{"compound": "PdLi₂O₃", "space_group": "C2/m", "method": "r2SCAN", "effective mass of electrons [mₑ]": 1.50}
{"compound": "CuPdBr6", "space_group": "C2/m", "method": "r²SCAN+rVV10", "effective mass of electrons [mₑ]": 1.50}
{"compound": "CrGa₂BiO₆", "space_group": "C2/c", "method": "r²SCAN+U", "effective mass of electrons [mₑ]": 2.70}
{"compound": "NbCaO₂N", "space_group": "Pmc2₁", "method": "r2SCAN", "effective mass of electrons [mₑ]": 1.60}
{"compound": "SrGaMoO5", "space_group": "C2/c", "method": "r²SCAN+U", "effective mass of electrons [mₑ]": 2.40}
{"compound": "NaBrCl3", "space_group": "P1", "method": "r²SCAN+rVV10", "effective mass of electrons [mₑ]": 2.20}
{"compound": "HfK₂SeS₂", "space_group": "Cmcm", "method": "r²SCAN+rVV10", "effective mass of electrons [mₑ]": 0.67}
{"compound": "AgGaCr₂O₈·2H₂O", "space_group": "P1̄", "method": "r2SCAN", "effective mass of electrons [mₑ]": 4.00}
{"compound": "EuH₂", "space_group": "Pnma", "method": "r2SCAN", "effective mass of electrons [mₑ]": 0.87}
{"compound": "MnZnTe₂", "space_group": "P4̄m2", "method": "r²SCAN+rVV10", "effective mass of electrons [mₑ]": 0.68}
{"compound": "Ga₃RbP₆O₂₀", "space_group": "C222₁", "method": "r2SCAN", "effective mass of electrons [mₑ]": 0.56}
{"compound": "TlGdS2", "space_group": "P63/mmc", "method": "r²SCAN+rVV10", "effective mass of electrons [mₑ]": 0.63}
{"compound": "K2PuW3O12", "space_group": "R-3m", "method": "r2SCAN", "effective mass of electrons [mₑ]": 1.80}
{"compound": "C12H22ClNO4", "space_group": "P21", "method": "r²SCAN+rVV10", "effective mass of electrons [mₑ]": 36.00}
{"compound": "C₁₃H₁₆N₆O", "space_group": "P1̄", "method": "r²SCAN+rVV10", "effective mass of electrons [mₑ]": 5.50}
{"compound": "C₆H₁₄O₉", "space_group": "C2/c", "method": "r²SCAN+rVV10", "effective mass of electrons [mₑ]": 6.00}